Task: estimate the r2SCAN+SOC result for a nanosheet of OsO2Cl2.
Answer: density of states within about 0.4 eV of the Fermi energy 0.643 states/eV per atom

Task: estimate the r2SCAN result for the neutral point defect As_P (site 3 of 4) in In5AlP4As2 (Pm) (24-atom host supercell, chemical potentials taken from the elemental phases).
Answer: formation energy 0.03 eV